Computed values

reaction NH3* → NH2* + H* on Ru(10-15) precovered with 2.2 TMM per nm², 1.35 nm² cell, tmm: trimethylenemethane / harmonic transition-state theory on rev-vdW-DF2 (remark: this method missed its lab check on clean surfaces' barriers; the layer rearranges into a lower form than its reference; the layer has a lower arrangement that the search missed; counts from the reactant's rearranged layer; the top may be too high, as its layer is in a higher form than the reactant's; the search may have missed a lower arrangement of the layer) / log₁₀ of the forward rate constant k_f (s⁻¹) at 200 °C: 4.7 / log₁₀ of the forward rate constant k_f (s⁻¹) at 300 °C: 6.1 / log₁₀ of the forward rate constant k_f (s⁻¹) at 400 °C: 7.1
reaction Ir(chd)* → Ir(cyclo[CH2CHCHCHCHCH])* + H* on Ir(100), chd: 1,3-cyclohexadiene / harmonic transition-state theory on rev-vdW-DF2 (remark: this method missed its lab check on barriers) / log₁₀ of the forward rate constant k_f (s⁻¹) at 200 °C: 8.8 / log₁₀ of the forward rate constant k_f (s⁻¹) at 300 °C: 9.3 / log₁₀ of the forward rate constant k_f (s⁻¹) at 400 °C: 9.6 / log10 of the reverse rate coefficient in s⁻¹ per surface site at 300 °C, for unit coverages of the reacting species: 4.9
OCCHCO* dissociation into CHCO* and CO* on Rh(100) / harmonic transition-state theory on optB88-vdW//rev-vdW-DF2 (remark: the same calculation in rev-vdW-DF2 missed its lab check on barriers) / log₁₀ of the forward rate constant k_f (s⁻¹) at 200 °C: 11.1 / log₁₀ of the forward rate constant k_f (s⁻¹) at 300 °C: 11.6 / log₁₀ of the forward rate constant k_f (s⁻¹) at 400 °C: 11.9 / log10 of the reverse rate coefficient in s⁻¹ per surface site at 300 °C, for unit coverages of the reacting species: 1.2
fragmentation of surface-bound Al(CH3)3 into surface-bound Al(CH3)2 and CH3 on the (321) face of molybdenum initially covered by 7.2 CH3/nm², slab area 1.11 × 10⁻¹⁴ cm² per cell / harmonic transition-state theory on r²SCAN+rVV10//rev-vdW-DF2 (remark: the same calculation in rev-vdW-DF2 missed its lab check on clean surfaces' barriers; it may split as it lands; the saddle has no imaginary mode on a rigid slab; the layer rearranges into a higher form than its reference, and a lower one may exist; the search may have missed a lower arrangement of the layer; may be too fast, as any rise to the separated fragments isn't counted) / log₁₀ of the forward rate constant k_f (s⁻¹) at 200 °C: 1.9 / log₁₀ of the forward rate constant k_f (s⁻¹) at 300 °C: 3.2 / log₁₀ of the forward rate constant k_f (s⁻¹) at 400 °C: 4.1